Computed values

## polar Pca2_1 HfO₂(111) slab between the (0001) faces of two ruthenium electrodes shorted together, 6 cation planes thick, hcp Ru strained to fit the film, abrupt single-domain model, polarization counted from cubic fluorite, with 1 O added for each outermost cation at its top interface, polarized toward the top interface
PBEsol on r2SCAN+rVV10 geometries results
remark: not checked against measurements; includes any change in the interface's reconstruction
uncorrected oxygen incorporation energy at the stoichiometric interface with respect to O₂ at 0 K: -2.57 eV per O added